Computed values

Q: What does r2SCAN meta-GGA give for a neutral In-on-Al antisite (site 2 of 2) in In2Al3P5 [I-4m2] (30-atom cell, from the pure elements)?
A: The formation energy is 0.7 eV.

Task: estimate the SOGGA result for In5Ga3Se4S4 [P3m1].
Answer: calculated widest gap near the Fermi level 0.224 eV and calculated gap between filled and empty levels 0.224 eV

Q: What does r2SCAN+D3(BJ) give for an ultrathin sheet of monoclinic ordered HfSe$_{1.2}$Te$_{0.8}$ [Cm, monoclinic] (2-layer)?
A: The mean distance to the nearest neighbour is 2.718 Å, the height between the outermost atoms is 10.41 Å and the mean spacing of the layers is 6.593 Å.

Q: What does r2SCAN meta-GGA give for tetragonal MnNi$_4$Si$_6$ [I$\bar{4}$2m, tetragonal]?
A: The volume is 13 Å³ per atom.